Calculated properties

monoclinic Cs3RbRhO4 (#8) by M08-HX => largest local magnetic moment (spin contribution) 1.929 μ_B